DFT results

| formula | system | theory | remark | result |
|---|---|---|---|---|
| sapphire (aluminum oxide) | vacant O site, net spin 0 μB at charge 0 and 1 μB at charge -1 | r²SCAN | one charge is never the lowest (negative U); from an extrapolated curve; such barriers missed their lab check, and real ones can be far lower | classical activation energy for electron capture at charge 0, from the CC diagram 0.39 eV; Marcus electron-capture barrier, q = 0 0.38 eV |
| water molecule taken up intact or as two OH groups by a loosely packed amorphous InGaZnO4 network of density 5.53 g/cm³ | at a site beside a void where it rests at charge 0 as two hydroxyls, with O bonded to Zn at 1.96 Å, In at 2.22 Å, and O bonded to In at 2.23 Å, In at 2.23 Å, In at 2.57 Å | HSE | a learned potential made the glass; not checked against measurements, and a related check on crystals missed; one site in one model; includes a lasting rearrangement of the glass | E_2OH − E_molecule -0.41 eV |